Al4PBi2Sb (space group P3m1) by vdW-DF-cx (remark: doubtful: it includes the strain energy of another functional's geometry) → E_form -0.05 eV per atom
Ga3Al2N3As2 (space group #160) by LDA → E_form -0.45 eV per atom
ScGaAl2N4 (space group #6) by PET-OMat-S (machine-learned potential) → E_form -1.22 eV per atom
Er3AlN (space group #221) by MS2 (remark: doubtful: it includes the strain energy of another functional's geometry) → E_form -1.22 eV per atom
Ag2AuSn (space group Pmm2) by GGA-PBE → E_form -0.06 eV per atom
Ag2CuAl (space group #15) by r²SCAN → E_form -0.03 eV per atom
SrCaScIrO6 (space group F-43m) by GGA-PBEsol → E_form -2.44 eV per atom
SnAl (space group #194) by MACE-MPA-0 (machine-learned potential) → E_form 0.23 eV per atom